Calculated properties

Task: estimate the result of a collision-limit estimate on CCSD(T)//PBE0-D3(BJ) for the gas-phase reaction Fe(CO)4(CNMe) → Fe(CO)4 + CNMe (CNMe: methyl isocyanide) (remark: not checked against measurements; a ground state's spin is unsure; a large T1 diagnostic).
Answer: log10 of the upper-bound first-order rate constant (s⁻¹) in the high-pressure limit at 300 °C -0.2 and log10 of the upper-bound first-order rate constant (s⁻¹) in the high-pressure limit at 400 °C 2.7

Q: What does LAK on r2SCAN geometries give for an O atom (bonded to 2 In and 2 Ga; 3.83 Å from the defect) at an O vacancy (charge +2; the missing O was bonded to 1 In and 2 Ga; nearest metals Ga at 2.1 Å, In at 2.2 Å, Ga at 2.6 Å, Ga at 2.8 Å and In at 3.6 Å) in a-InGaO (In:Ga = 2:1) (remark: such values missed their lab check; a learned potential made the glass; includes a lasting rearrangement of the glass; the sign means little, as η is near 1)?
A: The electric quadrupole coupling constant C_Q of the O-17 nucleus is 1.37 MHz.

Q: What does LAK on r2SCAN geometries give for an O atom (bonded to 1 In and 3 Zn; 3.78 Å from the defect) at an O vacancy (charge +2; the missing O was bonded to 4 Zn; nearest metals Zn at 2.0 Å, Zn at 2.1 Å, Zn at 2.3 Å, Zn at 2.5 Å and Zn at 3.5 Å) in a-InZnO (In:Zn = 1:2) (remark: such values missed their lab check; a learned potential made the glass; includes a lasting rearrangement of the glass)?
A: The electric quadrupole coupling constant C_Q of the O-17 nucleus is -2.87 MHz.

Q: What does PBEsol give for the band of the rock of CH2 bonded to C and N (mixed with the rock of CH3 bonded to C; one mode per cell) at the reacting site after the step Ge-H* + Hf(NEtMe)4 → Ge-NEtMe* + HfH(NEtMe)3 on hydrogen-terminated germanium (100)-(2×1) with one hydrogen atom at each end of every dimer (1.3 nm² cell) (remark: not checked against measurements; the product may have lower forms)?
A: The out-of-plane IR intensity per cell is 0.9 km/mol.

Q: What does r2SCAN on HSE06 geometries give for a complex of fluorine replacing nitrogen and phosphorus replacing nitrogen in wurtzite gallium nitride (P63mc) (charge +1, spin 1/2, about C1 symmetry, nucleus: Ga with 3 N at 1.94 Å and 1 P at 2.25 Å, 3.6 Å from the atom with the most spin) (remark: this charge is never the stable one)?
A: The ⁶⁹Ga quadrupole coupling constant is 4.67 MHz and the Voronoi spin population of the atom is 0.009 electrons.

Task: estimate the G0W0@ωB97X-D3(BJ)//ωB97X-D3(BJ) result for gaseous Cu(nacnac)(NH3) (name: ammine(N,N'-dimethyl-2,4-pentanediiminato)copper) (remark: not checked against measurements).
Answer: binding energy of occupied level 1 counted down from the HOMO, degenerate levels counted once 6.2 eV, binding energy of occupied level 2 counted down from the HOMO, degenerate levels counted once 6.2 eV, binding energy of occupied level 3 counted down from the HOMO, degenerate levels counted once 7.0 eV, binding energy of occupied level 4 counted down from the HOMO, degenerate levels counted once 7.4 eV, binding energy of occupied level 5 counted down from the HOMO, degenerate levels counted once 7.8 eV and binding energy of occupied level 6 counted down from the HOMO, degenerate levels counted once 9.5 eV

Task: estimate the HSE06-D3(BJ)//r2SCAN+rVV10 result for the reaction H* + H* → H2(g) (recombinative desorption) at neighbouring atoms of two dimers in one row (Ge-H and Si-H) on hydrogen-covered germanium (001) 2×1 surface (2.56 nm² cell) (remark: r2SCAN+rVV10 missed its lab check on barriers).
Answer: activation energy barrier (E_a) 2.01 eV, reverse barrier height with respect to the products in their adsorbed state 0.07 eV and overall reaction barrier, maximum energy rise from any state to a subsequent state, including product desorption 2.02 eV

Task: estimate the HSE06 result for polar orthorhombic (Pca21) Hf0.5Zr0.5O2 with Sc on 12.5% of the cation sites and Mo on 6.25% of the cation sites (stress-free, one quasi-random Hf13Zr13Sc4Mo2O64 cell) (remark: not checked against measurements).
Answer: mean high-frequency relative permittivity 4.64

Q: What does HSE06 + transition-state theory with a kT/h prefactor give for vacant O site near the junction of SiO2 with the (001) surface of Ge (0.5 Å into the amorphous SiO2 from interface 1, total charge +1, reaction: Si-H-Ge → Si-Ge + H on a nearby anion) (remark: one path at one site in one model; not checked against measurements)?
A: The log10 of the zero-point-energy-corrected forward reaction frequency in Hz (s⁻¹) at 125 °C is -8.1 and the log10 of the zero-point-energy-corrected forward reaction frequency in Hz (s⁻¹) at 400 °C is 0.7.

Task: estimate the G₀W₀@r2SCAN + r2SCAN relaxation energies result for an argon interstitial defect in ScAl7N8 (Cm) (an ordered alloy) (remark: the carriers may be the host's own; a lower state may be missing; the guest may have taken a host atom's site; an unsure finite-size correction; the host's gap may be too narrow; not converged with the cell's size; not checked against measurements).
Answer: ε(2+/3+) − E_v 1.23 eV

Q: What does rev-vdW-DF2 give for atomic Cl adsorbed on Co/Si-terminated CoSi(100) precovered with 1.3 iPr-amd per nm² (1.56 nm² cell, iPr-amd: N,N'-diisopropylacetamidinate) (remark: this method missed its lab check on clean surfaces)?
A: The chemisorption or physisorption energy (negative if bound) is -3.55 eV.

Q: What does r2SCAN ΔSCF give for a Ti atom (bonded to 4 N at 2.07 to 2.15 Å and 1 O at 2.14 Å; bonded to the added N; in the electrode's outer plane that the polarization points towards) at interstitial N (1.4 Å outside the electrode's outer plane that the polarization points towards) in a stack of o-phase Hf0.5Zr0.5O2 MIM stack with TiN(111) as both electrodes (remark: atoms' shifts narrowly missed their lab check; one small model of the interface; the stack's own moments are left out)?
A: The Ti 2p3/2 BE (vs. E_F, calibrated to one measured line) is 454.79 eV and the Ti 2p BE shift vs. the mean BE inside the defect-free electrode is -0.32 eV.

Q: What does HSE06 on r2SCAN+rVV10 geometries give for B1-phase ZnO with Na occupying 8.33% and Ga occupying 8.33% of cation sites (stress-free, one quasi-random Zn40Na4Ga4O48 cell) (remark: this method missed its lab check)?
A: The calculated VBM–CBM gap (counting any defect levels) is 2.81 eV.

Task: estimate the rev-vdW-DF2 result for one Sb atom filling a single Ni vacancy 3.3 Å beneath the Ni/Si-terminated (010) facet of NiSi (axes b < a < c) (remark: this method missed its lab check on pure metals; metastable, as a structure with a displaced host atom lies over 1 eV lower).
Answer: substitution energy of Sb for Ni (Sb referenced to gas-phase SbH3 minus 3/2 H2, Ni to ferromagnetic bulk Ni) 2.89 eV and E_seg (vs. equivalent site 5.0 Å deep, negative when this site is preferred) -0.19 eV

Q: What does r2SCAN give for a complex of hafnium replacing silicon and a sodium interstitial defect in low quartz (silica) (charge +1, atom: Hf with 4 O at 1.92 to 1.96 Å, part of the defect)?
A: The ground-state Bader charge of Hf is 2.60 e.

Task: estimate the B3LYP-D4/C-PCM result for the second intermediate in the aqueous cleavage of the Si-N bond of Si(NH2)(OH)2-NHSiH3 (a cluster model of silicon nitride) by OH⁻ with N(CH3)4⁺ (3 further explicit waters, etchant at 1 mol/L, its parts already together, associative path; at this point: adduct).
Answer: d(Si–N) for the bond to the leaving group 1.748 Å

Q: What does HSE06 on r2SCAN geometries give for an In atom (bonded to 5 O; 3.85 Å from the defect) at an O vacancy holding one H (charge -1; as H on metal; the missing O was bonded to 1 In and 2 Zn; nearest metals Zn at 1.8 Å, In at 2.4 Å, Zn at 2.4 Å, In at 3.4 Å and Zn at 3.7 Å) in a-InZnO (In:Zn = 1:1) (remark: such values missed their lab check, which had only other elements; a learned potential made the glass; it may ionize in a larger cell; metals trap two of the electrons, and in HSE06 such forms are almost never as stable as charge +1)?
A: The indium-115 quadrupolar coupling C_Q is 203 MHz.

Task: estimate the PBEsol result for Pt at the Cu(111)/α-quartz SiO2(0001) coincidence interface with O-terminated SiO2 (one solute atom per 0.66 nm², matched at 4:1 surface cells, rotated by 0°, SiO2 strained by 2.8% and 2.8%) (remark: not checked against measurements; an idealized interface, with no sites tried inside the SiO2).
Answer: segregation energy at the most stable site, relative to a substitutional site in bulk Cu (negative = favorable segregation) 0.05 eV

Task: estimate the harmonic transition-state theory on optB88-vdW//rev-vdW-DF2 result for the reaction MoCp(CO)2(NO)* → MoCp(CO)(NO)* + CO* on Mo(110) precovered with 4.6 NH per nm² (1.75 nm² cell) (remark: the same calculation in rev-vdW-DF2 missed its lab check on clean surfaces' barriers; an adsorbed state may be short-lived; may be too fast, as any rise to the separated fragments isn't counted).
Answer: decadic logarithm of the forward rate coefficient in s⁻¹ at 200 °C 8.4, decadic logarithm of the forward rate coefficient in s⁻¹ at 300 °C 9.2 and decadic logarithm of the forward rate coefficient in s⁻¹ at 400 °C 9.8

Task: estimate the HSE06 on r2SCAN geometries result for a Ga atom (neighbours O at 1.83, 1.83, 1.86 and 1.86 Å; nearest metal Ga at 3.05 Å; 4.16 Å from the defect) at an O vacancy with one H 3.2 Å away (charge 0; as H on metal; the missing O was bonded to 2 Ga and 1 Zn; the metals nearest to the vacant site are Ga at 1.6 Å, Zn at 1.7 Å, Zn at 2.6 Å, Ga at 3.1 Å and Ga at 3.2 Å) in amorphous Ga-Zn oxide (Ga:Zn = 1:1) (remark: not checked against measurements; a learned potential made the glass; this method's Ga and In couplings were 30 to 70% too small in two measured radicals; the isotropic part lacks core polarization; this form is never the stable one in HSE06).
Answer: Ga-69 isotropic HFCC 30.2 MHz, ⁶⁹Ga hyperfine tensor principal component with the smallest absolute value 28.3 MHz, ⁶⁹Ga hyperfine coupling A_yy (intermediate-magnitude principal value) 28.7 MHz and principal value of A(⁶⁹Ga) with the largest magnitude 33.7 MHz

Task: estimate the transition-state theory on RPBE with r2SCAN+rVV10's prefactor result for a single gold adatom at an A-type step, with its square microfacet, on Zn(0001) (remark: the same calculation in r2SCAN+rVV10 missed its lab check on barriers).
Answer: jump rate per path parallel to the step at its foot, 25 °C 1.5e+07 s⁻¹, jump rate per path parallel to the step at its foot, 100 °C 1.6e+08 s⁻¹, jump rate per path parallel to the step at its foot, 250 °C 2.5e+09 s⁻¹ and jump rate per path parallel to the step at its foot, 400 °C 1.1e+10 s⁻¹

Task: estimate the r2SCAN on HSE06 geometries result for antimony replacing yttrium in cubic yttria (charge -3, spin 1/2, on the Y site with 6 O at a mean 2.28 Å, about C2 symmetry, nucleus: O with 4 Y at 2.19 to 2.33 Å, 3.73 Å from the atom with the most spin, mean of 2 alike) (remark: this charge is never the stable one; in a test radical the isotropic part was over 25% off the all-electron value).
Answer: ¹⁷O A_iso -17.6 MHz and A_dip(¹⁷O) (A∥ = A_iso + 2A_dip) -4.53 MHz

Q: What does PBEsol on HSE06 geometries give for a complex of a gold substitutional and a chromium interstitial defect in silicon-I (charge -1, spin 2, about Cs symmetry, nucleus: Cr with 9 Si at 2.48 to 2.80 Å and 1 Au at 2.59 Å, part of the defect and with the most spin) (remark: not checked against measurements; not a gapped ground state in this method; sensitive to the k-mesh; rough, as it's sensitive to the k-mesh; the sign means little, as η is near 1)?
A: The ⁵³Cr quadrupole coupling constant is -3.29 MHz.

Task: estimate the ωB97M-V//r2SCAN+rVV10 result for the reaction PbBr* + F* → Pb vacancy + PbFBr(g) at a top Pb atom (originally bonded to 7 F) on β-PbF2(111) (1.35 nm² cell) (remark: not checked against measurements; may include a rearrangement of the surface; the vacancy's form may be peculiar to r2SCAN+rVV10).
Answer: etch product desorption energy 2.94 eV

Q: What does binary-encounter-Bethe (BEB) theory on G0W0 levels//ωB97X-D3(BJ) give for gaseous Pd(allyl)H (name: (allyl)hydridopalladium) (remark: not checked against measurements)?
A: The total electron ionization cross section at 70 eV is 15.5 Å², the total electron ionization cross section at 100 eV is 15.1 Å², the total electron ionization cross section at 200 eV is 12.1 Å², the total electron ionization cross section at 500 eV is 7.24 Å² and the total electron ionization cross section at 1000 eV is 4.42 Å².

Q: What does harmonic transition-state theory on r2SCAN+rVV10//rev-vdW-DF2 give for CH3CNH(ads) → CH2CNH(ads) + H(ads) on the Pt(111) surface (remark: the same calculation in rev-vdW-DF2 missed its lab check on barriers)?
A: The decadic logarithm of the forward rate coefficient in s⁻¹ at 200 °C is -0.2, the decadic logarithm of the forward rate coefficient in s⁻¹ at 300 °C is 2.0, the decadic logarithm of the forward rate coefficient in s⁻¹ at 400 °C is 3.5 and the base-10 logarithm of the per-site reverse rate constant in s⁻¹ at 300 °C and unit coverages is 4.6.

Q: What does DD-PBE0 on HSE06 geometries give for a complex of beryllium replacing boron and a nitrogen monovacancy in c-boron nitride (charge -1, spin 1/2, about Cs symmetry)?
A: The sum of B atomic spin populations is 0.81 electrons, the sum of Be atomic spin populations is 0.04 electrons and the sum of N atomic spin populations is 0.15 electrons.

Task: estimate the rev-vdW-DF2 result for the reaction AlI3* → AlI2* + I* on Al/Sc-terminated Al3Sc(111) precovered with 2.5 acac per nm² (2.03 nm² cell, acac: acetylacetonate) (remark: the layer rearranges into a higher form than its reference, and a lower one may exist).
Answer: Al-I bond length in the transition state (breaking bond) 3.28 Å, modulus of the imaginary harmonic frequency of the transition structure on a rigid slab 15 cm-1, net Bader charge on the adsorbate in the activated complex -1.09 e and zero-point energy correction to the forward activation energy 0.00 eV

Task: estimate the HSE06 result for an O vacancy with added 2 F near the interface of amorphous SiO2 on amorphous InGaZnO4 (6.3 Å into the amorphous InGaZnO4 from interface 2) (remark: one site in one model; an unsure charge correction; a lower structure may be missing; its depth differs with its charge; not checked against measurements).
Answer: energy released on binding 2 free F atoms, for E_F = E_VBM of amorphous InGaZnO4 3.37 eV, total energy gain from adding 2 free F atoms, with the Fermi level in the middle of the gap of amorphous InGaZnO4 5.99 eV and total binding energy with respect to 2 isolated F atoms (positive = stable), Fermi level at the a-InGaZnO4 conduction band edge 8.62 eV

Task: estimate the PBEsol result for perovskite CaTiO3 with 2 Ca replaced by Bi and 2 Ti by Sc in a supercell of 8 formula units (one quasi-random cell, stress-free) (remark: not checked against measurements; the perovskite cell's tilts and polarity may come from its cation order).
Answer: energy of formation from the perovskites, 0.75 CaTiO3 + 0.25 BiScO3 87.1 meV per formula unit

Q: What does r2SCAN+rVV10 give for the band of the twist of CH2 bonded to two C (one mode per cell) at the reacting site after the step O-H* + Si(nPr)Cl3 → O-Si(nPr)Cl2* + HCl on hydroxylated α-Al2O3(0001) with a bridging OH density of 15.3 nm⁻² (1.4 nm² cell) (remark: such values missed their lab check in r2SCAN+rVV10; the product may have lower forms)?
A: The ω_harm is 1328 cm-1 and the ω_harm (D in place of H) is 975 cm-1.

Q: What does r2SCAN give for an H atom (neighbours Ga at 1.69 Å (which has 3 O), Ga at 1.73 Å (3 O); nearest O at 2.63 and 2.64 Å) at an O vacancy holding one H (charge 0; as H on metal; the missing O was bonded to 1 In and 2 Ga; nearest metals Ga at 1.8 Å, Ga at 2.0 Å, In at 2.4 Å, Zn at 3.3 Å and In at 3.6 Å) in amorphous oxide with a metal composition of In:Ga:Zn = 1:3:2 (remark: not checked against measurements; a learned potential made the glass; this form is never the stable one in HSE06)?
A: The Fermi contact term of the ¹H hyperfine interaction is 18 MHz, the ¹H hyperfine coupling tensor principal component (smallest in magnitude) is 14.4 MHz, the A_mid(¹H) (hyperfine principal value of intermediate magnitude) is 15.2 MHz and the principal value of A(¹H) with the largest magnitude is 24.5 MHz.